Computed values

When I4/mmm Tb2O2Te(101) on Fm-3m BaO(100) is calculated with r2SCAN+rVV10, the work of separation is 1.28 J/m², the shortest distance across is 2.22 Å and the interface dipole is 0.916 eV.